DFT results

Within BEEF-vdW, copper replacing zinc in RuZn₆ in Fm3̄m (1 in 24) is found to have a density of states N(E) averaged over approximately EF ± 0.4 eV of 0.337 states/eV per atom. Within HSEsol, a neutral oxygen interstitial in CoPdSb₂ in P3̄m1 (36-atom cell) is found to have a density of states N(E) averaged over approximately EF ± 0.4 eV of 0.396 states/eV per atom. As substituting for Se (site 3 of 4) in NbWS2Se2 in P3m1 (1 in 16) was studied in HSE06 (remark: doubtful: the cells may differ in a second way, such as a distortion that only some of them made, so their differences needn't come from the stated change), where its density of states N(E) averaged over approximately EF ± 0.4 eV equals 0.295 states/eV per atom. Within PBEsol, Mn₆Co₂Al₇Ge in I4mm (middle pair) is found to have a density of states N(E) averaged over approximately EF ± 0.4 eV of 0.545 states/eV per atom, an electron spin polarization in an energy window around EF of -32.22 %, a total spin moment ms of the cell of 26.27 μB and a largest on-site spin moment of 2.261 μB. Hf₂NbSb in P4/mmm was studied in OFR2, where its density of states N(E) averaged over approximately EF ± 0.4 eV equals 0.656 states/eV per atom. P substituting for S (4-fold site) in Sc3S4 in Cmmm (6.25% P) was studied in r²SCAN, where its density of states N(E) averaged over approximately EF ± 0.4 eV equals 0.238 states/eV per atom. Within PBEsol, Fe₃PtNi₁₂ in Pmmm is found to have a density of states N(E) averaged over approximately EF ± 0.4 eV of 1.015 states/eV per atom, an electron spin polarization in an energy window around EF of -51.65 % and a largest on-site spin moment of 2.863 μB. Within optB88-vdW, lead replacing tin (next to 1 Ge, 2 Si and 1 Sn) in ordered Sn₀.₄Ge₀.₂Si₀.₄ in P1̄ (1 in 12) is found to have a density of states N(E) averaged over approximately EF ± 0.4 eV of 0.094 states/eV per atom.